[Meep, on r2SCAN+U with the gap of HSE06] SrCu3Mn4O12 (space group Im-3): extinction ratio of the wire grid at 193 nm = 19.1 dB, optical transmission through the wire-grid polarizer (WGP) at 193 nm = 27 %
[Meep, on r2SCAN with the gap of G0W0@r2SCAN] monoclinic GeSiS3 (space group P21/c, #14), gap: G0W0, wavelength: 193, period: 100, width: 30, height: 150: extinction ratio of the wire grid at 193 nm = 36.1 dB, optical transmission through the wire-grid polarizer (WGP) at 193 nm = 22 %
[Meep, on r2SCAN with the gap of HSE06] Sc2TeO6 (space group P321): extinction ratio of the wire grid at 193 nm = 8.4 dB, optical transmission through the wire-grid polarizer (WGP) at 193 nm = 53 %
[Meep, on r2SCAN with the gap of HSE06] rhombohedral ordered Ba0.75Ca0.25Si2 (space group R32, #155): extinction ratio of the wire grid at 193 nm = 12.6 dB, optical transmission through the wire-grid polarizer (WGP) at 193 nm = 29 %
[Meep, on r2SCAN+U with the gap of HSE06] orthorhombic Gd2TiO5 (gadolinium titanium oxide) (space group Pnma, #62): extinction ratio of the wire grid at 193 nm = 21.9 dB, optical transmission through the wire-grid polarizer (WGP) at 193 nm = 23 %
[Meep, on r2SCAN+rVV10] ZnSnBiAs (space group R3m): extinction ratio of the wire grid at 193 nm = 11.3 dB, optical transmission through the wire-grid polarizer (WGP) at 193 nm = 28 %
[Meep, on PBEsol] MgCuSn (space group F-43m), gap: HSE06, wavelength: 193, period: 100, width: 30, height: 150: extinction ratio of the wire grid at 193 nm = 6.6 dB, optical transmission through the wire-grid polarizer (WGP) at 193 nm = 24 %
[Meep, on r2SCAN] tetragonal HfFeAl5 intermetallic (space group P4/mmm, #123): extinction ratio of the wire grid at 193 nm = 17.5 dB, optical transmission through the wire-grid polarizer (WGP) at 193 nm = 34 %
[Meep, on r2SCAN+rVV10] rhombohedral ZnGeBiAs (space group R3m, #160): extinction ratio of the wire grid at 193 nm = 12.8 dB, optical transmission through the wire-grid polarizer (WGP) at 193 nm = 29 %
[Meep, on r2SCAN+rVV10] NaZnSb2 (space group Pmmn): extinction ratio of the wire grid at 193 nm = 7.9 dB, optical transmission through the wire-grid polarizer (WGP) at 193 nm = 26 %
[Meep, on r2SCAN] hexagonal PrCuCd intermetallic (space group P-62m, #189): extinction ratio of the wire grid at 193 nm = 9.1 dB, optical transmission through the wire-grid polarizer (WGP) at 193 nm = 23 %
[Meep, on r2SCAN with the gap of HSE06] Li2Er2B2TeO10 (space group P21/c): extinction ratio of the wire grid at 193 nm = 4.8 dB, optical transmission through the wire-grid polarizer (WGP) at 193 nm = 72 %
[Meep, on r2SCAN] tetragonal La4Sn2Sb (lanthanum tin antimonide) (space group I-42d, #122): extinction ratio of the wire grid at 193 nm = 14.4 dB, optical transmission through the wire-grid polarizer (WGP) at 193 nm = 30 %
[Meep, on r2SCAN+U with the gap of HSE06] cubic nickel monoxide (space group Fm-3m, #225): extinction ratio of the wire grid at 193 nm = 15.6 dB, optical transmission through the wire-grid polarizer (WGP) at 193 nm = 26 %
[Meep, on r2SCAN with the gap of HSE06] rhombohedral K4HgAs2 (potassium mercury arsenide) (space group R-3m, #166): extinction ratio of the wire grid at 193 nm = 11.5 dB, optical transmission through the wire-grid polarizer (WGP) at 193 nm = 23 %
[Meep, on r2SCAN+rVV10] monoclinic Sc3Te2Se2 (space group C2/m, #12): extinction ratio of the wire grid at 193 nm = 25.6 dB, optical transmission through the wire-grid polarizer (WGP) at 193 nm = 28 %
[Meep, on r2SCAN+rVV10 with the gap of HSE06] In2GaAs3 (space group I-4m2): extinction ratio of the wire grid at 193 nm = 19.8 dB, optical transmission through the wire-grid polarizer (WGP) at 193 nm = 35 %
[Meep, on r2SCAN] orthorhombic UTi3Tc4 intermetallic (space group Pmmm, #47): extinction ratio of the wire grid at 193 nm = 17.9 dB, optical transmission through the wire-grid polarizer (WGP) at 193 nm = 39 %
[Meep, on r2SCAN] Mg2NiIr5B2 (space group P4/mbm): extinction ratio of the wire grid at 193 nm = 22.3 dB, optical transmission through the wire-grid polarizer (WGP) at 193 nm = 28 %
[Meep, on r2SCAN with the gap of HSE06] TlCuHfS3 (space group Cmcm): extinction ratio of the wire grid at 193 nm = 29.3 dB, optical transmission through the wire-grid polarizer (WGP) at 193 nm = 27 %
[Meep, on r2SCAN with the gap of HSE06] rhombohedral lanthanum aluminum oxide: extinction ratio of the wire grid at 193 nm = 7.1 dB, optical transmission through the wire-grid polarizer (WGP) at 193 nm = 50 %
[Meep, on r2SCAN] rhombohedral Ta7Cr6 intermetallic (space group R-3m, #166): extinction ratio of the wire grid at 193 nm = 20.4 dB, optical transmission through the wire-grid polarizer (WGP) at 193 nm = 35 %
[Meep, on r2SCAN] Li2Dy3Ga9 (space group Immm): extinction ratio of the wire grid at 193 nm = 11.5 dB, optical transmission through the wire-grid polarizer (WGP) at 193 nm = 29 %
[Meep, on r2SCAN+U with the gap of HSE06] orthorhombic samarium orthochromite (space group Pnma, #62): extinction ratio of the wire grid at 193 nm = 21.5 dB, optical transmission through the wire-grid polarizer (WGP) at 193 nm = 26 %